Calculated properties

Crystal & Symmetry & Case & experiment & Theory & Remark & Result \\
\hline
TaN & - & (11-20)-cut slab, ca. 7 Å thick, outermost tantalum exchanged for vanadium & - & LDA & doubtful & total magnetic moment per atom 0.00 Bohr magnetons per atom \\
GeSiCSn & No. 31 & neutral vacancy on the tin sublattice (VSn), 32 atoms/cell & - & PBEsol & doubtful & total spin moment per cell 0.204 Bohr magnetons; largest on-site spin moment 0.019 Bohr magnetons \\
HfBaN$_2$(11-20) surface & No. 160 & thickness t = 7.3 Å & - & PBE & doubtful: it includes the strain energy of another functional's geometry & surface energy 0.65 J m-2 \\
θ-Al2O3 & C2/m & (100) surface, 22.9 Å film & Al2O3 (phase not stated): electron affinity = 1 eV & HSE06@PBE & - & EA 2.07 eV \\
V$_2$N & No. 141 & - & V2N (P-31m): formation enthalpy = -264.5 kJ/mol (298 K) & PET-MAD-S 1.6 (machine-learned potential) & - & E$_f$ -1.04 eV per atom \\
Hg2Zn2S3Se & P3m1 & In substituting for Zn (site 1 of 4), 1 in 12 & - & PBE & - & lattice constant a 4.101 angstrom; cell parameter along the c axis 27.14 angstrom; avg. dopant–NN distance (4 neighbors) 2.638 angstrom; relative change in mean atomic volume 1.648 % \\
MgZnNF & P-6m2 & (11-20) surface, 5.3 Å film & - & PBEsol+D3 & - & ionization potential (IP) 4.59 eV \\
Hf3ZrO8 & P1 & neutral O vacancy (site 7 of 8), 24-atom cell & - & LDA & - & calculated width of the largest electronic gap close to E$_F$ 2.620 eV; calculated energy separation between the highest filled and lowest empty states 0.967 eV \\
GaInSe$_2$ & No. 160 & - & - & HSE06@PBE & - & calculated energy gap 0.91 eV \\
Ga4AlSb5 & Imm2 & - & - & PBE & - & bulk modulus K 45 GPa \\
SnSi$_3$(100) surface & No. 12 & 9.9 Å slab, dangling bonds saturated with H & - & LAK & - & EA 3.37 eV \\
SnZnAsP & No. 9 & - & - & r2SCAN & - & E$_f$ -0.27 eV per atom \\